| Crystal | Symmetry | System | Theory | Remark | Result |
|---|---|---|---|---|---|
| monoclinic NaAg₃Bi₂Ni₄V₆O₂₄ | C2/c, #15 | temperature: 300 | r2SCAN+U | without scattering by spins | lattice thermal conductivity in its best direction at 300 K by the Boltzmann equation in r2SCAN+U 1.17 W/(m K); mean lattice thermal conductivity with one isotope of each element at 300 K by the Boltzmann equation in r2SCAN+U 1.12 W/(m K); lattice thermal conductivity along a at 300 K by the Boltzmann equation in r2SCAN+U 1.11 W/(m K); lattice thermal conductivity along b at 300 K by the Boltzmann equation in r2SCAN+U 1.10 W/(m K); lattice thermal conductivity along c at 300 K by the Boltzmann equation in r2SCAN+U 1.14 W/(m K) |
| Mg3MnO4 | Cmmm | temperature: 300 | r2SCAN+U | without scattering by spins | lattice thermal conductivity in its best direction at 300 K by the Boltzmann equation in r2SCAN+U 22.12 W/(m K); mean lattice thermal conductivity with one isotope of each element at 300 K by the Boltzmann equation in r2SCAN+U 20.05 W/(m K); lattice thermal conductivity along a at 300 K by the Boltzmann equation in r2SCAN+U 16.98 W/(m K); lattice thermal conductivity along b at 300 K by the Boltzmann equation in r2SCAN+U 19.07 W/(m K); lattice thermal conductivity along c at 300 K by the Boltzmann equation in r2SCAN+U 22.12 W/(m K) |
| rhombohedral MgNiO₂ | R3̄m, #166 | temperature: 300, grain: 20 | r2SCAN+U | without scattering by spins | lattice thermal conductivity in its best direction at 300 K by the Boltzmann equation in r2SCAN+U 27.38 W/(m K); mean lattice thermal conductivity with one isotope of each element at 300 K by the Boltzmann equation in r2SCAN+U 27.40 W/(m K); lattice thermal conductivity along a at 300 K by the Boltzmann equation in r2SCAN+U 27.38 W/(m K); lattice thermal conductivity along b at 300 K by the Boltzmann equation in r2SCAN+U 27.38 W/(m K); lattice thermal conductivity along c at 300 K by the Boltzmann equation in r2SCAN+U 22.72 W/(m K) |
| orthorhombic Ni₂PtO₄ | Cmmm, #65 | temperature: 300 | r2SCAN+U | without scattering by spins | lattice thermal conductivity in its best direction at 300 K by the Boltzmann equation in r2SCAN+U 31.73 W/(m K); mean lattice thermal conductivity with one isotope of each element at 300 K by the Boltzmann equation in r2SCAN+U 18.46 W/(m K); lattice thermal conductivity along a at 300 K by the Boltzmann equation in r2SCAN+U 11.59 W/(m K); lattice thermal conductivity along b at 300 K by the Boltzmann equation in r2SCAN+U 11.20 W/(m K); lattice thermal conductivity along c at 300 K by the Boltzmann equation in r2SCAN+U 31.73 W/(m K) |
| ilmenite-type NiMnO₃ | R3̄, #148 | temperature: 300 | r2SCAN+U | without scattering by spins | lattice thermal conductivity in its best direction at 300 K by the Boltzmann equation in r2SCAN+U 25.99 W/(m K); mean lattice thermal conductivity with one isotope of each element at 300 K by the Boltzmann equation in r2SCAN+U 25.49 W/(m K); lattice thermal conductivity along a at 300 K by the Boltzmann equation in r2SCAN+U 25.99 W/(m K); lattice thermal conductivity along b at 300 K by the Boltzmann equation in r2SCAN+U 25.99 W/(m K); lattice thermal conductivity along c at 300 K by the Boltzmann equation in r2SCAN+U 23.16 W/(m K) |
| hexagonal Tl₂Mo₄O₁₃ | P6₃, #173 | temperature: 300 | r2SCAN+U | - | lattice thermal conductivity in its best direction at 300 K by the Boltzmann equation in r2SCAN+U 0.77 W/(m K); mean lattice thermal conductivity with one isotope of each element at 300 K by the Boltzmann equation in r2SCAN+U 0.64 W/(m K); share of the heat-carrying phonons' scattering that is by four-phonon collisions at 300 K by the Boltzmann equation in r2SCAN+U 15.0 %; free path beyond which half of the heat is carried at 300 K by the Boltzmann equation in r2SCAN+U 2.0 nm; lattice thermal conductivity along a at 300 K by the Boltzmann equation in r2SCAN+U 0.77 W/(m K); lattice thermal conductivity along b at 300 K by the Boltzmann equation in r2SCAN+U 0.77 W/(m K) |
| Mo2O4(P2O7) | Pc | temperature: 300 | r2SCAN+U | - | lattice thermal conductivity in its best direction at 300 K by the Boltzmann equation in r2SCAN+U 2.76 W/(m K); mean lattice thermal conductivity with one isotope of each element at 300 K by the Boltzmann equation in r2SCAN+U 2.04 W/(m K); share of the heat-carrying phonons' scattering that is by four-phonon collisions at 300 K by the Boltzmann equation in r2SCAN+U 29.1 %; free path beyond which half of the heat is carried at 300 K by the Boltzmann equation in r2SCAN+U 5.8 nm; lattice thermal conductivity along a at 300 K by the Boltzmann equation in r2SCAN+U 2.75 W/(m K); lattice thermal conductivity along b at 300 K by the Boltzmann equation in r2SCAN+U 1.79 W/(m K) |
| infinite-layer SrFeO2 | P4/mmm | temperature: 300, grain: 50 | r2SCAN+U | without scattering by spins | lattice thermal conductivity in its best direction at 300 K by the Boltzmann equation in r2SCAN+U 8.56 W/(m K); mean lattice thermal conductivity with one isotope of each element at 300 K by the Boltzmann equation in r2SCAN+U 7.34 W/(m K); lattice thermal conductivity along a at 300 K by the Boltzmann equation in r2SCAN+U 8.56 W/(m K); lattice thermal conductivity along b at 300 K by the Boltzmann equation in r2SCAN+U 8.56 W/(m K); lattice thermal conductivity along c at 300 K by the Boltzmann equation in r2SCAN+U 4.82 W/(m K) |
| tetragonal Fe₂VF₆ | P4₂/mnm, #136 | temperature: 300, grain: 50 | r2SCAN+U | without scattering by spins | lattice thermal conductivity in its best direction at 300 K by the Boltzmann equation in r2SCAN+U 11.18 W/(m K); mean lattice thermal conductivity with one isotope of each element at 300 K by the Boltzmann equation in r2SCAN+U 8.95 W/(m K); lattice thermal conductivity along a at 300 K by the Boltzmann equation in r2SCAN+U 7.78 W/(m K); lattice thermal conductivity along b at 300 K by the Boltzmann equation in r2SCAN+U 7.78 W/(m K); lattice thermal conductivity along c at 300 K by the Boltzmann equation in r2SCAN+U 11.18 W/(m K) |
| tetragonal NaCuO | I4/mmm, #139 | temperature: 300 | r2SCAN+U | - | lattice thermal conductivity in its best direction at 300 K by the Boltzmann equation in r2SCAN+U 5.38 W/(m K); mean lattice thermal conductivity with one isotope of each element at 300 K by the Boltzmann equation in r2SCAN+U 5.35 W/(m K); share of the heat-carrying phonons' scattering that is by four-phonon collisions at 300 K by the Boltzmann equation in r2SCAN+U 10.6 %; free path beyond which half of the heat is carried at 300 K by the Boltzmann equation in r2SCAN+U 26.5 nm; lattice thermal conductivity along a at 300 K by the Boltzmann equation in r2SCAN+U 5.27 W/(m K); lattice thermal conductivity along b at 300 K by the Boltzmann equation in r2SCAN+U 5.27 W/(m K) |
| monoclinic NaCuO₂ | C2/m, #12 | temperature: 300 | r2SCAN+U | - | lattice thermal conductivity in its best direction at 300 K by the Boltzmann equation in r2SCAN+U 40.05 W/(m K); mean lattice thermal conductivity with one isotope of each element at 300 K by the Boltzmann equation in r2SCAN+U 18.73 W/(m K); share of the heat-carrying phonons' scattering that is by four-phonon collisions at 300 K by the Boltzmann equation in r2SCAN+U 13.4 %; free path beyond which half of the heat is carried at 300 K by the Boltzmann equation in r2SCAN+U 24.8 nm; lattice thermal conductivity along a at 300 K by the Boltzmann equation in r2SCAN+U 6.29 W/(m K); lattice thermal conductivity along b at 300 K by the Boltzmann equation in r2SCAN+U 40.05 W/(m K) |
| tetragonal Mg₄VO₅ | I4/m, #87 | temperature: 300 | r2SCAN+U | without scattering by spins | lattice thermal conductivity in its best direction at 300 K by the Boltzmann equation in r2SCAN+U 34.04 W/(m K); mean lattice thermal conductivity with one isotope of each element at 300 K by the Boltzmann equation in r2SCAN+U 35.07 W/(m K); lattice thermal conductivity along a at 300 K by the Boltzmann equation in r2SCAN+U 33.01 W/(m K); lattice thermal conductivity along b at 300 K by the Boltzmann equation in r2SCAN+U 33.01 W/(m K); lattice thermal conductivity along c at 300 K by the Boltzmann equation in r2SCAN+U 34.04 W/(m K) |